With HSE06 at r²SCAN's lattice, we obtain for a defect pair of scandium replacing hafnium and carbon replacing oxygen in ferroelectric orthorhombic hafnium dioxide (q = +2, 3-coordinate O site, point group C1) an interatomic distance d_C–O from the defect C, averaged over 2 adjacent O atoms of 1.392 Å.